Calculated properties

[PET-OMat-S (machine-learned potential)] Cu2AuAl in Fm-3m, at 2.5 GPa: softest optical mode frequency at q = 0 (negative if unstable) = 152.7 cm-1